barium hafnium oxide Ba2HfO4 [I4/mmm], -1% biaxial strain parallel to (110) by GGA-PBEsol (remark: without LO-TO splitting) → highest-frequency Γ mode without LO–TO splitting 561 cm⁻¹
Ga3B3As4Bi2 [P3m1] by PET-MAD-S 1.6 (machine-learned potential) (remark: without LO-TO splitting) → highest-frequency Γ mode without LO–TO splitting 625 cm⁻¹
BaZnGe2O6 [R-3] by rigid-ion Morse (force field) (remark: without LO-TO splitting) → highest-frequency Γ mode without LO–TO splitting 825 cm⁻¹
In2Al6As7Sb [P3m1] by GFN1-xTB (tight binding) (remark: without LO-TO splitting) → highest-frequency Γ mode without LO–TO splitting 369 cm⁻¹
AgInSTe [R3m] by HSE06 (remark: without LO-TO splitting) → highest-frequency Γ mode without LO–TO splitting 212 cm⁻¹
Hf2ZrSiSe8 [P-42m] by SevenNet-0 (machine-learned potential) (remark: without LO-TO splitting) → highest-frequency Γ mode without LO–TO splitting 369 cm⁻¹
strontium cadmium arsenide SrCd2As2 [P-3m1] by SevenNet-0 (machine-learned potential) (remark: without LO-TO splitting) → highest-frequency Γ mode without LO–TO splitting 150 cm⁻¹
FePdAs [P4/nmm] by rVV10 (remark: without LO-TO splitting) → highest-frequency Γ mode without LO–TO splitting 286 cm⁻¹